Calculated properties

* CaRh₃GaSn (No. 187): r2SCAN meta-GGA free-carrier plasma energy without interband screening 5.17 eV, minimum Drude plasma frequency over polarization directions 2.88 eV, lowest-energy plasmon 12.41 eV, LSPR quality factor −ε′/ε″ (λ = 633 nm) 0.38, opaque-surface solar absorptance α_sol 37 %, fraction of daylight transmitted by a 10-nm-thick film 33 %
* Mg₃IrCu (No. 63): r2SCAN meta-GGA free-carrier plasma energy without interband screening 5.39 eV, minimum Drude plasma frequency over polarization directions 4.75 eV, lowest-energy plasmon 14.17 eV, LSPR quality factor −ε′/ε″ (λ = 633 nm) 0.73, opaque-surface solar absorptance α_sol 31 %, fraction of daylight transmitted by a 10-nm-thick film 33 %